DFT results

gaseous AlEt3, name: triethylaluminium by B2GP-PLYP-D3(BJ)//ωB97X-D3(BJ) (remark: not checked against measurements; the ion is at best metastable) → EA_adiab 0.00 eV, anion vertical electron detachment energy (VEDE) 0.71 eV
low quartz (silica), complex formed by an oxygen-site vacancy and a zirconium atom occupying a silicon lattice site (VO–ZrSi), charge -1, spin 1/2, about C1 symmetry, nucleus: O with 1 Si at 1.58 Å and 1 Zr at 2.01 Å, 2.01 Å from the atom with the most spin by HSE06 → ¹⁷O principal hyperfine coupling constant (smallest in magnitude) 1.03 MHz, intermediate-magnitude principal value of the ¹⁷O hyperfine tensor 1.82 MHz, largest-magnitude principal value of the ¹⁷O hyperfine tensor -12.5 MHz, core contribution to the ¹⁷O Fermi contact term 2.07 MHz
gaseous HfCpBr3⁺, doublet, cation of: tribromo(cyclopentadienyl)hafnium by ωB97X-D3(BJ) → Hirshfeld charge on Hf 0.53 e, Cp ligand charge (Hirshfeld) 0.59 e, Hirshfeld q_min(Br) -0.07 e, maximum Hirshfeld partial charge among the Br atoms 0.02 e, Hirshfeld spin population on the Hf atom 0.03, sum of Hirshfeld atomic spin populations over the Cp ligand 0.70
gas-phase reaction Al(NMe2)2(OiPr) → Al(NMe2)(OiPr) + NMe2 by PBE0-D3(BJ) → Al-N bond length to the leaving ligand in the reactant 1.775 Å, total bond order to the leaving ligand (Wiberg-Mayer analysis) 0.84, relaxed stretching force constant of the bond being broken 378 N/m, q_Bader(leaving ligand) in the reactant -0.81 e, vertical bond dissociation energy, electronic energy only 376 kJ/mol
vacancy of B in free-standing monolayer h-BN by rev-vdW-DF2 (remark: such values missed their lab check) → transition level ε(0/-1) measured from the VBM 1.30 eV, ε(0/-1) − E_vac -4.67 eV, transition level ε(-1/-2) measured from the VBM 5.10 eV, ε(-1/-2) − E_vac -0.87 eV
CH2NH2* → CH2* + NH2* on the Si-terminated (10-11) surface of hexagonal MoSi2 by rev-vdW-DF2 (remark: this method missed its lab check; the surface itself rearranges) → activation energy from the adsorbed reactant 1.20 eV
an O vacancy near the interface of amorphous HfO2 on amorphous InGaZnO4, 6.7 Å into the amorphous InGaZnO4 from interface 2, total charge 0, reaction: the O vacancy + H2 → 2 H on its cations by RPBE (remark: one path at one site in one model; may include a change elsewhere in the stack; the reactants have a lower arrangement; not checked against measurements) → initial-state energy, EIS, with the lone neutral site and H2 in the gas phase as the energy zero 1.21 eV
Si-O bond-breaking step in wet etching of Zr silicate by aqueous OH⁻ (cluster model Si(OH)3-OZr(OH)3), 3 additional explicit H₂O, etchant at 1 mol L⁻¹, associative reaction path by ωB97M-V/SMD//B3LYP-D4 (remark: this method missed its lab check; the metal has fewer neighbors than in many solids, so may react far more easily than its film; the metal may hold too few waters; forms with a further bridge, which can be much lower, were left out) → free energy of activation ΔG_act (25 °C, max. rise from reactants or any prior minimum) 76.5 kJ/mol, log10 of the per-bond transition state theory rate in s⁻¹ at 25 °C in 1 M etchant -0.6
F-covered bixbyite Y2O3(111) with 3.1 F atoms per nm², reaction Y* + 3 F* + Hacac(g) → Y vacancy + YF2(acac)(g) + HF(g) at a top Y atom (originally bonded to 3 O and 3 F), 1.94 nm² supercell by ωB97M-V//r²SCAN+rVV10 (remark: r2SCAN+rVV10 missed its lab check on which materials etch) → energy change of the overall reaction per etched atom 8.12 eV
Si–O bond-breaking reaction of Si(OH)2F-OSi(OH)3 (SiO2 cluster model) in water with NH2OH as the O-nucleophile, 3 additional explicit H₂O, etchant at 1 mol L⁻¹, associative reaction path by r²SCAN-D4/SMD//B3LYP-D4 (remark: this method missed its lab check; in ωB97M-V/SMD it lies below a neighboring minimum, so is no barrier from that side) → ΔG(TS2, 3 H transfers) vs. separated reactants at 25 °C 53.2 kJ/mol
[WO2(C2H4NO2)(OH)(H2O)]⁰(aq), distorted octahedral, singlet, ligand bound by 1 amine N and 1 carboxyl O; ligand, in any protonation state: glycinate by B3LYP-D4/C-PCM with no outer waters → highest harmonic frequency 3823 cm-1
single Mn atom on freestanding 1H-TaS2 monolayer with an S divacancy formed by removing the top and bottom S atoms of one column, transition state for permeation through the layer by rev-vdW-DF2 → energy required to deform the sheet 1.95 eV
the reaction Ta((CH3)3CN)(N(CH3)2)* → Ta((CH3)3CN)* + N(CH3)2* on Al-terminated Al3Ta(110) by rev-vdW-DF2 (remark: this method missed its lab check; an earlier saddle may be higher) → activation energy from the adsorbed reactant 1.13 eV
ordered Hf0.5Zr0.5O2 in P-1, carbon at an interstitial site (C_{i}), atomically ordered alloy by r2SCAN → Bader charge on C for defect charge state q = +4 2.27 e, Bader charge on C for defect charge state q = +2 1.18 e, Bader charge on C for defect charge state q = +1 0.59 e, Bader charge on C for defect charge state q = 0 0.05 e
a-InGaZnO (In:Ga:Zn = 2:1:2), Ga atom (bonded to 4 O; to 5 O without the defect; 1.97 Å from the defect) at an O vacancy (charge +2; the missing O was bonded to 2 In, 1 Ga and 1 Zn; nearest metals Zn at 1.9 Å, Ga at 2.0 Å, In at 2.4 Å, In at 2.6 Å and Ga at 3.3 Å) by LAK on r²SCAN geometries (remark: such values missed their lab check; a learned potential made the glass) → nuclear quadrupole coupling constant C_Q of ⁷¹Ga 19.7 MHz
Si0.5Ge0.5(100)-2×1 with 1 ML of H (one on every dimer atom), Zr atom (bonded to 4 Cl and H) of intact adsorbed ZrCl4, surface concentration Γ = 0.82 nm⁻² by HSE06 ΔSCF on r²SCAN+rVV10 geometries (remark: not checked against measurements; one random arrangement of the alloy; less sure, as electrons probably drifted into a level that the hole pulls down; less sure for a transition metal in a compound) → Zr 3d5/2 XPS peak shift in binding energy, referenced to Zr with 4 bonded Cl neighbours in ZrCl4 vapour -2.04 eV
HfO2/SiO2 bilayer on (001)-oriented Si0.75Ge0.25 epitaxially strained to the Si lattice, mean line of the regular O atoms inside the amorphous SiO2 on the channel's upper face in a stack by r²SCAN ΔSCF on HSE06 geometries (remark: one small model of the interface; the alloy is an ordered stand-in) → O 1s core-level binding energy with respect to the valence band maximum of Si0.75Ge0.25, calibrated against one experimental line 532.53 eV
single W atom on free-standing monolayer 1H-MoSe2 with a V_MoSe3 vacancy complex (one Mo and three neighbouring Se, cut from the upper face) by rev-vdW-DF2 on r²SCAN+rVV10 geometries (remark: not checked against measurements; assumes that the spin changes freely; leaving the opening costs more) → through-sheet diffusion barrier from above, starting at the landing site 2.25 eV, crossing barrier from the lower face to the upper face, with the landed adatom as initial state 2.53 eV
gas-phase bond fission of GeHF3 yielding GeF3 + H by ωB97M-V//ωB97X-D3(BJ) (remark: not checked against measurements) → 0 K bond dissociation energy 3.57 eV
gas-phase ion-pair formation e⁻ + Nb(O)Me3 → Nb(O)Me2⁺ + CH3⁻ + e⁻ by B2GP-PLYP-D3(BJ)//ωB97X-D3(BJ) (remark: not checked against measurements) → thermochemical threshold Eth(0 K) 10.38 eV
GeF(OH)⁺ + OH⁻ channel in the electron-impact ion-pair dissociation of gas-phase GeF(OH)2 by PBE0-D3(BJ)//ωB97X-D3(BJ) (remark: not checked against measurements) → thermochemical threshold Eth(0 K) 10.87 eV
atomic oxygen bound to Mo(110) in the presence of 2.3 preadsorbed Cp ligands per nm², supercell area of 1.75 nm² by optB88-vdW//rev-vdW-DF2 (remark: the same calculation in rev-vdW-DF2 missed its lab check on clean surfaces; the clean surface's cell may differ in width) → adsorption energy penalty vs. the clean surface (positive = weaker binding) -0.08 eV
isolated neutral N–Rb atom pair, lowest electronic state found, unrestricted calculation by scalar-relativistic Hartree-Fock (remark: unlike r2SCAN's) → net number of unpaired spins at a separation of 0.5 Å 2
gas-phase dissociative ionization e⁻ + HNsBu2 → CH3CH2CH(CH3)NH⁺ (rearranged) + CH3CHCH2CH3 + 2 e⁻, parent molecule: di-sec-butylamine by PBE0-D3(BJ)//ωB97X-D3(BJ) → thermochemical threshold Eth(0 K) 7.97 eV
6-atom tin cluster on oxygen-covered Ru(0001) (1/4 monolayer, hcp hollows, 2×2), putative global minimum, unreacted with the surface by PBEsol (remark: the same calculation in r2SCAN+rVV10 missed its lab check; a larger cell may hold a lower, longer shape) → average adatom–adatom binding energy per atom of the cluster, isolated-adatom reference (positive = attractive) 0.02 eV, dissociation energy for loss of one atom as an isolated adatom -0.20 eV, energy to split into supported clusters of 4 and 2 atoms 0.09 eV, energy to split into supported clusters of 3 and 3 atoms -0.64 eV
wurtzite AlN with B on 12.5% of the cation sites and La on 12.5% of the cation sites, stress-free, one quasi-random Al36B6La6N48 cell by PBEsol → ε11^S (static, ⊥ c) 13.26, ε33^S (static) 14.69
a-InGaZnO (In:Ga:Zn = 4:1:1), O atom (bonded to 2 In, 1 Ga and 1 Zn at 2.12 to 2.20 Å), pristine structure from quench run 2 by r²SCAN with semicore states (remark: such values missed their lab check; a learned potential made the glass; the sign means little, as η is near 1) → nuclear quadrupole coupling constant C_Q of ¹⁷O 1.67 MHz
reaction WH(Cp)* → W(Cp)* + H* on W(110) by harmonic transition-state theory on r²SCAN+rVV10//rev-vdW-DF2 (remark: the same calculation in rev-vdW-DF2 missed its lab check on barriers) → 200 °C forward rate constant, log10(k/s⁻¹) 8.1, 300 °C forward rate constant, log10(k/s⁻¹) 9.1, 400 °C forward rate constant, log10(k/s⁻¹) 9.7, 300 °C reverse rate constant per site at unit coverages, log10(k/s⁻¹) 9.9
gas-phase electron-impact dissociative ionization MnO2Cl + e⁻ → O⁺ + MnOCl + 2e⁻ by r²SCAN-D4//ωB97X-D3(BJ) (remark: not checked against measurements; a ground state's spin is unsure) → thermochemical threshold Eth(0 K) 18.38 eV
CH3C(O)CHC(O)CH2O(ads) → CH3C(O)CHC(O)CHO(ads) + H(ads) on the Cu(111) surface by r²SCAN+rVV10//rev-vdW-DF2 (remark: the same calculation in rev-vdW-DF2 missed its lab check) → activation energy from the adsorbed reactant 0.92 eV
θ-Al2O3 in C2/m, N on O's site next to a vacancy of Al, charge +3, at a 3-fold site of O, Cs symmetry, local vibrational mode: the highest of 2 by PBEsol at r²SCAN's lattice (remark: its lab check passed, but had no case like this) → harmonic frequency 1127 cm-1
the reaction HMe-amd* → Me-amd* + H* on Al/Sc-terminated Al3Sc(111), HMe-amd: N,N'-dimethylacetamidine, Me-amd: N,N'-dimethylacetamidinate by r²SCAN+rVV10//rev-vdW-DF2 (remark: the same calculation in rev-vdW-DF2 missed its lab check) → activation energy from the adsorbed reactant 0.81 eV, transition-state energy relative to the gas-phase reactant -1.03 eV